Simulation summary

Q: What does rVV10 give for C14H12O8S4 in No. 2 (+1% uniaxial strain along [001], other dimensions held)?
A: The hole mass (harmonic mean over directions) is 2.136 m_e, the energy relative to the unstrained cell is 0.102 meV/atom and the uniaxial stress, positive in tension is 0.291 GPa.

Task: estimate the DFT (PBEsol) result for Na4Al4As3P in No. 1.
Answer: hole mass (harmonic mean over directions) 0.609 m_e

Task: estimate the r²SCAN+D4 result for C18H4Cl4As4S4 in No. 2 (+3% uniaxial strain along [001], other dimensions held) (remark: doubtful).
Answer: hole mass (harmonic mean over directions) 3.064 m_e

Q: What does r²SCAN+rVV10 give for C18H16S2 in No. 14 (at 3 GPa) (remark: doubtful)?
A: The hole mass (harmonic mean over directions) is 2.756 m_e.

Q: What does r²SCAN+D4 give for C26H16Se2 in No. 13?
A: The hole mass (harmonic mean over directions) is 4.523 m_e.

Task: estimate the rev-vdW-DF2 result for InGaS3 in No. 36 (+1% uniaxial strain along [001]).
Answer: hole mass (harmonic mean over directions) 0.768 m_e, energy relative to the unstrained cell 0.655 meV/atom and uniaxial stress, positive in tension 1.051 GPa

Task: estimate the rev-vdW-DF2 result for C2H7N3O2 in P-1 (at 1 GPa) (remark: doubtful).
Answer: hole mass (harmonic mean over directions) 3.264 m_e

Task: estimate the rev-vdW-DF2 result for SiSe2 in No. 164.
Answer: hole mass (harmonic mean over directions) 0.360 m_e

Task: estimate the DFT (PBEsol) result for AlGaO3 in No. 15 (-0.8% biaxial strain in the (001) plane).
Answer: hole mass (harmonic mean over directions) 1.972 m_e, energy relative to the unstrained cell 1.485 meV/atom and mean in-plane stress, positive in tension -2.731 GPa

Q: What does OFR2 give for Ag2Se in No. 63?
A: The hole mass (harmonic mean over directions) is 0.350 m_e.
When Ag2Se (P212121) is measured, the hole mass is 0.54 m_e.

Q: What does DFT-LDA give for NaSbF6 in Fm-3m (remark: doubtful)?
A: The hole mass (harmonic mean over directions) is 4.231 m_e.

Task: estimate the r2SCAN meta-GGA result for TiVF6 in No. 139 (remark: doubtful).
Answer: hole mass (harmonic mean over directions) 9.219 m_e